Simulation summary

Mg7Rh3 (C2/m) by r2SCAN => shear modulus 32.2 GPa, elastic modulus 84.4 GPa, Poisson's ratio (μ) 0.31, ρ 4.66 g/cm^3, B 74.0 GPa, universal anisotropy factor AU 1.7
Ca4AuSn3 (P4/mmm) by r2SCAN => shear modulus 26.4 GPa, elastic modulus 66.4 GPa, Poisson's ratio (μ) 0.26, ρ 5.52 g/cm^3, B 45.7 GPa, universal anisotropy factor AU 0.06